Within r²SCAN+rVV10, Si0.5Ge0.5(100)-(2×1) with one H per dimer atom, after I substitution of 3.3 H per nm² (1.23 nm² surface cell) (remark: one random arrangement of the alloy) is found to have a mean Bader charge before the modification (surface Ge bonded to 1 I of the added atoms) of 0.14 e, a mean Bader charge after the modification (surface Ge bonded to 1 I of the added atoms) of 0.08 e, a mean length of the intact back bonds to Ge, Si before the modification (surface Ge bonded to 1 I of the added atoms) of 2.431 Å and a mean length of the intact back bonds to Ge, Si after the modification (surface Ge bonded to 1 I of the added atoms) of 2.436 Å.
4H-SiC(0001), with one H on each top Si atom, after adsorbing 12.2 H per nm² (0.98 nm² surface cell) was studied in r²SCAN+rVV10 (remark: a rebuilt layer, which a real surface needn't reach; on the hexagonally stacked one of this polytype's two terraces), where its mean Bader charge before the modification (surface Si bonded to 1 H of the added atoms) equals 2.89 e, its mean Bader charge after the modification (surface Si bonded to 1 H of the added atoms) equals 2.88 e, its mean length of the intact back bonds to C before the modification (surface Si bonded to 1 H of the added atoms) equals 1.885 Å and its mean length of the intact back bonds to C after the modification (surface Si bonded to 1 H of the added atoms) equals 1.868 Å.
initially bare bixbyite Y2O3(111), after adsorbing 6.2 HCl per nm² (1.94 nm² cell) was studied in r²SCAN+rVV10 (remark: a rebuilt layer, which a real surface needn't reach), where its mean Bader charge before the modification (surface Y bonded to 1 Cl of the added atoms) equals 2.20 e, its mean Bader charge after the modification (surface Y bonded to 1 Cl of the added atoms) equals 2.24 e, its mean length of the intact back bonds to O before the modification (surface Y bonded to 1 Cl of the added atoms) equals 2.281 Å and its mean length of the intact back bonds to O after the modification (surface Y bonded to 1 Cl of the added atoms) equals 2.321 Å.
Mo(100) + 30.3 F/nm² (adsorbed on the bare surface) (0.79 nm² surface cell) was studied in r²SCAN+rVV10 (remark: a rebuilt layer, which a real surface needn't reach; its electronic state is in doubt; r2SCAN+rVV10's magnetism here may be an artefact), where its mean Bader charge before the modification (surface Mo bonded to 1 F of the added atoms) equals 0.05 e, its mean Bader charge after the modification (surface Mo bonded to 1 F of the added atoms) equals 0.32 e, its mean length of the intact back bonds to Mo before the modification (surface Mo bonded to 1 F of the added atoms) equals 2.707 Å and its mean length of the intact back bonds to Mo after the modification (surface Mo bonded to 1 F of the added atoms) equals 2.697 Å.
fluorinated α-Al2O3 (0001) surface, bridging F density 15.3 nm⁻², following replacement of 2.9 O nm⁻² at 2 F per O (1.37 nm² surface cell) was studied in r²SCAN+rVV10 (remark: a rebuilt layer, which a real surface needn't reach), where its mean Bader charge before the modification (lifted surface Al bonded to 2 F of the added atoms) equals 2.62 e, its mean Bader charge after the modification (lifted surface Al bonded to 2 F of the added atoms) equals 2.64 e, its mean length of the intact back bonds to F before the modification (lifted surface Al bonded to 2 F of the added atoms) equals 1.757 Å and its mean length of the intact back bonds to F after the modification (lifted surface Al bonded to 2 F of the added atoms) equals 1.795 Å.
β-Si3N4(0001) (6.0 NH2 nm⁻², 6.0 NH nm⁻²) covered with 5.3 nm⁻² of adsorbed HCl (1.50 nm² surface cell) was studied in r²SCAN+rVV10, where its mean Bader charge before the modification (surface Si bonded to 1 Cl of the added atoms) equals 3.22 e, its mean Bader charge after the modification (surface Si bonded to 1 Cl of the added atoms) equals 3.18 e, its mean length of the intact back bonds to N before the modification (surface Si bonded to 1 Cl of the added atoms) equals 1.723 Å and its mean length of the intact back bonds to N after the modification (surface Si bonded to 1 Cl of the added atoms) equals 1.705 Å.
Within r²SCAN+rVV10, Al(111) + 4.8 F/nm² (adsorbed on the bare surface) (0.83 nm² surface cell) (remark: a rebuilt layer, which a real surface needn't reach) is found to have a mean Bader charge before the modification (surface Al bonded to 1 F of the added atoms) of 0.01 e, a mean Bader charge after the modification (surface Al bonded to 1 F of the added atoms) of 0.44 e, a mean length of the intact back bonds to Al before the modification (surface Al bonded to 1 F of the added atoms) of 2.834 Å and a mean length of the intact back bonds to Al after the modification (surface Al bonded to 1 F of the added atoms) of 2.883 Å.
Within r²SCAN+rVV10, Ru(0001) + 1.3 H/nm² (adsorbed on the bare surface) (0.76 nm² surface cell) is found to have a mean Bader charge before the modification (surface Ru bonded to 1 H of the added atoms) of -0.06 e, a mean Bader charge after the modification (surface Ru bonded to 1 H of the added atoms) of 0.03 e, a mean length of the intact back bonds to Ru before the modification (surface Ru bonded to 1 H of the added atoms) of 2.656 Å and a mean length of the intact back bonds to Ru after the modification (surface Ru bonded to 1 H of the added atoms) of 2.667 Å.